{"compound": "monoclinic CaGeTe2", "space_group": "Pm", "method": "PBEsol", "mean atomic volume [Å^3/atom]": 29.3}
{"compound": "tetragonal Ga2PN", "space_group": "P4/mmm", "method": "PET-OMAD-S (machine-learned potential)", "mean atomic volume [Å^3/atom]": 13.2}